* threefold vacancy beside Ta and Sr in HfO2 at Δμ(O) = −2 eV: HSE06 thermal ionisation energy of the first trapped electron 1.77 eV, optical depth of the first trapped electron 3.14 eV, effective Hubbard U of the defect 0.286 eV, Eb 2.09 eV